Calculated properties

amorphous multicomponent oxide with In, Ga and Zn cations in a mole ratio of 1:2:1, O atom (bonded to 2 Ga and 1 Zn; 3.66 Å from the defect) at interstitial H (charge +1; as a hydroxyl; nearest metals Ga at 2.4 Å, Ga at 2.5 Å, In at 2.6 Å, Ga at 2.7 Å and In at 3.0 Å) by DFT-r2SCAN (remark: not checked against measurements; a learned potential made the glass; without the cell's charged background, about 0.2 eV higher per unit of positive charge; with the core hole its sign may differ) → initial-state O 1s core-level shift (CLS) from the mean O binding energy in the defect-free film 0.12 eV, initial-state contribution to the O 1s binding energy shift, referenced to the same atom with no defect present 0.12 eV
rutile tin dioxide (space group P42/mnm), N–Ga complex (N_O–Ga_Sn), charge -1, spin 1/2, about C2v symmetry, nucleus: Sn with 6 O at 2.04 to 2.07 Å, 4.76 Å from the atom with the most spin by r2SCAN on HSE06 geometries → spin-up minus spin-down electron count in the atom's Voronoi cell -0.001 electrons
hexagonal NbSi2 (niobium disilicide) (space group P6222), vacancy-mediated migration of Ru, on Nb's site, paired with a vacancy of Nb, rich limits set by the pure elements or spontaneous vacancies, ignoring other compounds by PBEsol on r2SCAN geometries (remark: the same calculation in r2SCAN missed its lab check; an upper bound; diffusion in real samples may be far faster) → activation energy of diffusion with equilibrium vacancies, Nb-rich 8.65 eV, activation energy of diffusion with equilibrium vacancies, Si-rich 6.68 eV
In2O3 (amorphous), In atom (bonded to 6 O; 2.86 Å from the defect) at interstitial H (charge -1; as a hydroxyl; nearest metals In at 2.5 Å, In at 2.6 Å, In at 2.7 Å, In at 2.9 Å and In at 3.0 Å) by DFT-r2SCAN (remark: not checked against measurements; a learned potential made the glass; it may ionize in a larger cell; metals trap two of the electrons, and in HSE06 such forms are almost never as stable as charge +1; without the cell's charged background, about 0.2 eV higher per unit of positive charge; with the core hole its sign may differ) → initial-state In 1s core-level shift (CLS) from the mean In binding energy in the defect-free film 0.07 eV, initial-state contribution to the In 1s binding energy shift, referenced to the same atom with no defect present -0.05 eV
dissociation of Al(CH3)3* into Al(CH3)2* and CH3* on the Rh(211) surface precovered with CH3 at 7.5 nm⁻², 1.07 nm² cell by harmonic transition-state theory on optB88-vdW//rev-vdW-DF2 (remark: the same calculation in rev-vdW-DF2 missed its lab check on clean surfaces' barriers; an adsorbed state may be short-lived; it may split as it lands; the layer rearranges into a higher form than its reference, and a lower one may exist; may be too fast, as any rise to the separated fragments isn't counted) → lg(k_fwd/s⁻¹) at 200 °C -3.9, lg(k_fwd/s⁻¹) at 300 °C -1.6, lg(k_fwd/s⁻¹) at 400 °C 0.1
gaseous Pd(OH)(hfac), name: (hexafluoroacetylacetonato)(hydroxo)palladium by G0W0@ωB97X-D3(BJ)//ωB97X-D3(BJ) (remark: not checked against measurements) → ionisation energy of occupied level 25, counted from the highest, degenerate levels grouped 26.1 eV, ionisation energy of occupied level 26, counted from the highest, degenerate levels grouped 29.7 eV, ionisation energy of occupied level 27, counted from the highest, degenerate levels grouped 33.3 eV, ionisation energy of occupied level 28, counted from the highest, degenerate levels grouped 38.6 eV
H-terminated Si(100)-(2×1) (one H per dimer atom), surface Si atom (bonded to 2 H and 2 Si; 0.1 Å above the adsorbate-free surface's top heavy atom) beside adsorbed atomic H, coverage 0.85 per nm² by PBEsol ΔSCF on r2SCAN+rVV10 geometries (remark: its lab check passed, but had no case like this; a bond of the surface opens) → Si 2p3/2 core ionization energy (relative to the vacuum level of the surface with no adsorbate, calibrated using one experimental peak) 104.32 eV, XPS chemical shift of Si 2p3/2 from the substrate component 0.33 eV
cubic C (carbon) (space group Fd-3m), substitutional O dopant (O_C), net spin 1 μB at charge -1 and 0 μB at charge -2 by DFT-r2SCAN (remark: one charge would lose its carrier to a band; such values missed their lab check) → energy released on relaxing charge state -1 from the equilibrium geometry of charge state -2 to its own 0.08 eV, Huang–Rhys factor on the q = -1 potential energy surface, starting from the q = -2 structure 0.99, ħΩ (charge -1, -1/-2 configuration coordinate) 80 meV, energy released on relaxing charge state -2 from the equilibrium geometry of charge state -1 to its own 0.09 eV, Huang–Rhys factor on the q = -2 potential energy surface, starting from the q = -1 structure 1.1, ħΩ (charge -2, -1/-2 configuration coordinate) 88 meV
aqueous oxidation of the Si-B bond of SiH2(OH)-BH3⁻ (a cluster model of boron-doped silicon) by H2O2 with HCl, 3 further explicit waters, etchant at 1 mol/L, its parts already together, one-step oxidation by r2SCAN-D4/SMD//B3LYP-D4 (remark: this method missed its lab check; another of the molecules may react from a side branch more easily; a lower path may exist) → ΔG‡(25 °C, largest rise from reactants or any earlier minimum, incl. off-path) 69.7 kJ/mol, log10 of the reaction rate per bond in 1/s from the Eyring equation at 25 °C with the preassociated etchant complex at 1 M 0.6
cluster of 2 Mn atoms on the clean β-Si3N4(0001) surface, lowest form found, unreacted with the surface by rev-vdW-DF2 (remark: the same calculation in r2SCAN+rVV10 missed its lab check; the flat form may be barely stable, or a saddle; the surface is metastable, as it has a lower form) → energy per atom to break the cluster up completely into isolated adatoms on the surface -0.55 eV, E_detach (one atom to an isolated adatom) -1.10 eV, energy released per atom on forming the adsorbed cluster from free gas-phase atoms (positive if exothermic) 3.71 eV
amorphous In-Ga-Zn oxide (In:Ga:Zn = 1:3:6), O atom (bonded to 1 In and 2 Zn; to 1 Ga and 2 Zn without the defect; 2.16 Å from the defect) at an O vacancy holding one H (charge -1; as H on metal; the missing O was bonded to 1 Ga and 3 Zn; nearest metals Ga at 1.8 Å, Zn at 2.0 Å, Zn at 2.0 Å, Zn at 2.6 Å and In at 3.3 Å) by DFT-r2SCAN (remark: not checked against measurements; a learned potential made the glass; it may ionize in a larger cell; metals trap two of the electrons, and in HSE06 such forms are almost never as stable as charge +1; without the cell's charged background, about 0.2 eV higher per unit of positive charge; with the core hole its sign may differ) → initial-state O 1s core-level shift (CLS) from the mean O binding energy in the defect-free film -0.59 eV, initial-state contribution to the O 1s binding energy shift, referenced to the same atom with no defect present -0.25 eV
(001) silicon with HfO2 over an interlayer of SiO2, O atom (bonded to 1 Si at 1.61 Å and 2 Hf at 2.15 to 2.32 Å; 3.3 Å from the defect's centre; 0.4 Å into the amorphous HfO2 from the SiO2/HfO2 interface nearest the channel's lower face) at Si on Hf's site (charge 0; 1.9 Å into the amorphous HfO2 from the SiO2/HfO2 interface nearest the channel's lower face) in a stack by r2SCAN ΔSCF on HSE06 geometries (remark: atoms' shifts narrowly missed their lab check; one small model of the interface; includes a wider rearrangement of the stack; includes this model's interface dipole) → ΔBE of O 1s (reference: mean line inside the a-SiO2 on top of the channel, defect absent) -1.02 eV
GaN(10-10), with one F on each top Ga and one H on each top N, Cl atom (in Cl2MoO2; bonded to Mo; one of 2 alike) of reacted MoO2Cl2 (turned into Cl2FMoO2 (with F from the slab, on F and Ga)), coverage 1.01 per nm² by r2SCAN on r2SCAN+rVV10 geometries (remark: other products may be lower) → Bader atomic charge q(Cl) in the electronic ground state -0.52 e, QTAIM charge of Cl in the presence of the core hole, including the hole's charge 0.10 e, change in adsorbate Bader electron population from the ground state to the core-hole state (overestimates electron transfer) 0.18, spread of the Cl 2p3/2 initial-state shifts across like atoms (highest minus lowest) 0.16 eV
oxidative addition of PH3 to Rh(C2H4)2(acac) in the gas phase, giving RhH(C2H4)2(acac)(PH2), acac: acetylacetonate by transition-state theory with Eckart tunneling on ωB97M-V//ωB97X-D3(BJ) (remark: this method missed its lab check on rates; may be far slower at low pressure) → log₁₀ reaction probability per collision (100 °C, high-pressure limit) -12.8, log₁₀ reaction probability per collision (200 °C, high-pressure limit) -11.1, log₁₀ reaction probability per collision (300 °C, high-pressure limit) -9.9, log₁₀ reaction probability per collision (400 °C, high-pressure limit) -9.0
solid Ag4(C6H14PSSe)4 (C6H14PSSe has SMILES CC(C)P(=S)([Se-])C(C)C), molecular crystal, space group P21/c, 4 formula units per primitive cell, an ordered model of a disordered crystal by rev-vdW-DF2 → average Ag–S bond length 2.513 Å, average Ag–Se bond length 2.635 Å, mean bridged Ag···Ag interatomic distance 3.017 Å, shortest C···H contact between neighbouring molecules 2.52 Å, shortest S···H contact between neighbouring molecules 2.78 Å, closest intermolecular H···H contact 2.10 Å
unsupported (010) nanosheet comprising 6 cationic layers of orthorhombic Pca21-Hf0.5Zr0.5O2, polar axis c, Hf and Zr in alternate planes, 2×1 cell, bare, doped with 1 Si for Hf per 53 Å² cell, dopants in the second cation layer by r2SCAN+rVV10 (remark: not checked against measurements) → effective coordination number averaged over Si sites 4.8, average Si bond length 1.713 Å, average Bader charge of Si 3.22 e, average change in bond vectors far from the dopants 0.04 Å
monoclinic hafnium oxide, La–C complex (La_Hf–C_O), charge +3, on the O site with 3 Hf at 2.04 to 2.14 Å, atom: Hf with 6 O at 2.07 to 2.22 Å and 1 C at 2.38 Å, 2.2 Å from the defect by PBEsol ΔSCF on r2SCAN geometries (remark: such values missed their lab check, which had only other elements; the frozen core may make Hf's shifts 10 to 20% too large) → Hf 4f XPS chemical shift relative to the defect-free host 0.49 eV
ZnO (zinc oxide), S–Cu complex (S_O–Cu_Zn), charge +1, spin 1, about Cs symmetry, nucleus: O with 1 Cu at 1.90 Å and 3 Zn at 2.02 to 2.03 Å, 1.9 Å from the atom with the most spin by DFT-HSE06 → oxygen-17 hyperfine interaction tensor eigenvalue closest to zero -5.50 MHz, ¹⁷O A-tensor eigenvalue of intermediate magnitude -9.68 MHz, ¹⁷O HFC principal value A_ii (greatest in magnitude) -64.9 MHz, core-polarization contribution to the ¹⁷O isotropic hyperfine coupling constant 17.7 MHz
amorphous oxide of In and Ga in the atomic ratio 1:5, O atom (bonded to 3 Ga; 2.85 Å from the defect) at interstitial H (charge -1; as a hydroxyl; nearest metals Ga at 2.2 Å, Ga at 2.4 Å, In at 2.7 Å, In at 3.0 Å and Ga at 3.2 Å) by DFT-r2SCAN (remark: not checked against measurements; a learned potential made the glass; metals trap two of the electrons, and in HSE06 such forms are almost never as stable as charge +1; includes a lasting rearrangement of the glass; without the cell's charged background, about 0.2 eV higher per unit of positive charge; with the core hole its sign may differ) → initial-state O 1s core-level shift (CLS) from the mean O binding energy in the defect-free film 0.06 eV, initial-state contribution to the O 1s binding energy shift, referenced to the same atom with no defect present 0.10 eV
[WO2(H2PO4)2(OH)(H2O)]⁻ anion in water, octahedral, singlet, ligand bound by 2 phosphoryl O, protonated at phosphoryl O ×4; ligand, in any protonation state: phosphate by B3LYP-D4/C-PCM with 12 explicit outer waters → average W–O(phosphoryl) bond length 2.089 Å, average W–O distance to the oxo ligands 1.744 Å, average W–OH bond length 1.890 Å, ⟨r(W–OH2)⟩ 2.396 Å, number of hydrogen bonds donated to outer-sphere water molecules 4, no. of H-bonds accepted from outer H₂O 9
parallel bilayer of WSi2N4 in AbBcBbA AbBcBbA stacking, under a vertical pressure of 2 GPa, sites lettered from the bottom, anions in capitals by r2SCAN+rVV10 (remark: not checked against measurements) → energy (enthalpy) relative to AbBcBbA BcCaCcB stacking 106.22 meV per unit cell, vertical distance between the nearest atomic planes of adjacent layers 3.277 Å
diffusion of the pair of substitutional S and a vacancy on Cu sites along the (101)[010] symmetric tilt grain boundary in θ-CuAl2 by DFT-r2SCAN (remark: not checked against measurements; the defect's lowest form includes an antisite, and might come apart; a path might leave an antisite behind; a lower structure of the clean boundary exists; a lower path may exist) → ΔE_m ([010]) 1.96 eV, ΔE_m ([-101]) 1.96 eV, lowest-direction migration energy relative to bulk 0.66 eV, migration barrier in the easiest direction minus the bulk's, plus the segregation energy -0.25 eV
hexagonal lanthanum oxide, La-site Y (Y_La), charge +1, spin 1/2, about C1 symmetry, nucleus: O with 5 La at 2.77 to 2.85 Å, 1 Y at 2.92 Å and 6 O at 2.96 to 3.14 Å, with the most spin by DFT-HSE06 → oxygen-17 hyperfine interaction tensor eigenvalue closest to zero 84.1 MHz, ¹⁷O A-tensor eigenvalue of intermediate magnitude 84.4 MHz, ¹⁷O HFC principal value A_ii (greatest in magnitude) -279 MHz, core-polarization contribution to the ¹⁷O isotropic hyperfine coupling constant 105 MHz
a free-standing (011) film of 12 cation layers cut from polar orthorhombic (Pca21) Hf0.5Zr0.5O2, polar axis c, Hf and Zr in alternate planes, bare by PBEsol on r2SCAN+rVV10 geometries (remark: not checked against measurements; includes the effect of the field from its faces' net charge; it may have no barrier to the lower form; only metastable) → surface excess energy per unit area relative to the parent crystal, averaged over both sides 1.894 J/m^2, relative energy with the bulk monoclinic (P21/c) phase set to zero 424.5 meV per cation